Calculated properties

optB88-vdW//r2SCAN+rVV10 run on bare Ru(0001), tetrakis(tert-butoxo)hafnium adsorbed on a full inhibitor layer of ethanol (bound by EtOH → C2H5O* + ½ H2; 5.7 per nm²), 1.57 nm² cell (remark: not checked against measurements) finished: energy change on adsorption of the intact molecule (negative if bound) = -1.15 eV
DD-RSH-CAM run on sinoite (Si₂ON₂), interstitial chlorine atom (Clᵢ) (remark: a lower state may be missing; this method missed its lab check) finished: highest stable charge state = 1 e, minimum stable charge q_min = -1 e
HSE run on greenockite (CdS), lithium substituting for cadmium (Li_Cd), with the pure elements as reservoirs (remark: not checked against measurements) finished: energy of defect formation with the Fermi level at the gap centre = -0.17 eV, thermodynamically stable charge state at EF = E_VBM + Eg/2 = -1 e, formation energy in the +1 charge state with the Fermi level at the valence band maximum = 0.19 eV, formation energy in the -1 charge state with the Fermi level at the valence band maximum = 0.95 eV
r2SCAN-D4//ωB97X-D3(BJ) run on gas-phase reaction MoH2Cp2 + Si(OH)(OSiH3)3 → MoH(OSi(OSiH3)3)Cp2 + H2, second reactant: a molecular model of a lone silanol; surface modeled: silica (remark: not checked against measurements) finished: enthalpy of the singlet transition state relative to the separated reactants at 298 K = 138.6 kJ/mol
HSE06 on r2SCAN geometries run on amorphous InGaZnO4 of low density (5.53 g/cm³), Zn atom (bonded to 5 O at 1.88 to 2.47 Å), defect-free, quenched sample 3 (remark: such values missed their lab check; a learned potential made the glass) finished: C_Q (e²qQ/h) of ⁶⁷Zn = 21.9 MHz
r2SCAN + Boltzmann transport with a constant mean free path run on Sr-Au-In compound SrAu₃In₃ (Pmmn), r2SCAN structure, axes a < b < c (remark: this method missed its lab check) finished: 295 K Hall concentration (unsigned, from the mean Hall coefficient) = 4.01 ×10²² cm⁻³, Hall mobility at 295 K normalized to a 1 nm mean free path = 0.863 cm²/Vs
r2SCAN + spin-orbit coupling run on D019 ZrNi₃ (P6₃/mmc), r2SCAN structure finished: average Fermi velocity = 3.71 ×10⁵ m/s
ωB97M-V/SMD//B3LYP-D4 run on fourth transition state in the aqueous cleavage of the Ge-O bond of Ge(OH)F2-OGe(OH)3 (a cluster model of GeO2) by water, 3 further explicit waters, in pure water, associative path; at this point: H transfer finished: Wiberg index of the scissile Ge–O bond to the leaving group = 0.46, charge of the central Ge in Knizia's intrinsic atomic orbital scheme = 1.77 e, q_IAO(leaving O) = -0.84 e
ωB97M-V//ωB97X-D3(BJ) run on bimolecular oxidative-addition reaction between Rh(CH₂CHCH₂)(CO)₂(g) and H₂(g) producing RhH₂(CH₂CHCH₂)(CO)₂(g) (remark: this method missed its lab check on activation energies) finished: relative enthalpy ΔH of the singlet TS in step 2 of 2 at 298 K (separated reactants as zero) = 42.2 kJ/mol
r²SCAN run on amorphous In-Ga-Zn oxide (In:Ga:Zn = 2:2:1), In atom (bonded to 4 O; 2.84 Å from the defect) at interstitial H (charge +1; as a hydroxyl; nearest metals Ga at 2.5 Å, Zn at 2.6 Å, In at 2.8 Å, In at 2.8 Å and In at 3.0 Å) (remark: not checked against measurements; a learned potential made the glass; without the cell's charged background, about 0.2 eV higher per unit of positive charge; with the core hole its sign may differ) finished: initial-state ΔBE(In 1s) vs. the In mean in the defect-free film = 0.01 eV, initial-state ΔBE(In 1s) vs. the same atom without the defect = 0.12 eV
ωB97M-V without VV10//ωB97X-D3(BJ) run on gaseous CH2I2, name: diiodomethane finished: magnitude of the dipole moment = 1.15 D
optB88-vdW//rev-vdW-DF2 run on reaction Ni(Me-amd)2* → Ni(Me-amd)* + Me-amd* on Ni-terminated δ-Ni2Si(100) (axes b < a < c) precovered with 6.4 CH3 per nm², 1.57 nm² cell, Me-amd: N,N'-dimethylacetamidinate (remark: the same calculation in rev-vdW-DF2 missed its lab check on clean surfaces' barriers; the barrier may be too high, as the path starts above the reactants' lowest state; the saddle has no imaginary mode on a rigid slab; the surface itself rearranges; the layer rearranges into a higher form than its reference, and a lower one may exist; DFT didn't follow the whole path; the saddle is mainly another motion than the bond's breaking) finished: TS energy vs. gas-phase reactant = -1.29 eV
transition-state theory on optB88-vdW//r2SCAN+rVV10 run on clean tungsten (110) surface, reaction Hf(NMe2)4 → C8H23HfN4* + H* (by C-H scission; Hf(NMe2)4 = tetrakis(dimethylamido)hafnium) at a full inhibitor layer of benzotriazole (bound by benzotriazole → C6H5N3*; 2.0 per nm²), less one molecule per cell,, 1.48 nm² cell, gas at 10 Pa (remark: not checked against measurements; with estimated vibrations) finished: log10 of the net rate per site in s⁻¹ at 150 °C, for this reaction in the absence of competing ones = 4.1, log10 of the net rate per site in s⁻¹ at 250 °C, for this reaction in the absence of competing ones = 4.1, log10 of the net rate per site in s⁻¹ at 350 °C, for this reaction in the absence of competing ones = 3.9
RPBE//rev-vdW-DF2 run on reaction Al(CH3CH(CH2)CH3)2(CH3CH(CH3)O)* → Al(CH3CH(CH2)CH3)(CH3CH(CH3)O)* + CH3CH(CH2)CH3* on Al-terminated γ-TiAl(110) (remark: this method puts whole depositions too far uphill) finished: energy change of the surface reaction, each species adsorbed on its own = -0.50 eV
r²SCAN run on Be-doped wurtzite Al₀.₆₇Sc₀.₃₃N with 18.8% cation substitution and compensating N vacancies on 6.25% of N sites, stress-free, one quasi-random Al23Sc16Be9N45 cell (remark: not checked against measurements) finished: cell parameter a = 3.303 Å, cell parameter c = 4.777 Å
DD-r2SCAN run on diamond cubic Si, tellurium-vacancy complex (V_Si–Te_Si), net spin 1 μB at charge +1 and 2 μB at charge 0 (remark: the spin is unsure; such values missed their lab check) finished: photon energy of vertical emission on electron capture at charge +1, if radiative = 0.47 eV, optical ionization energy (vertical) for electron detrapping from charge 0 = 0.85 eV, photon energy of vertical emission on hole capture at charge 0, if radiative = 0.30 eV, vertical absorption energy for exciting a valence band electron to the defect at charge +1 = 0.68 eV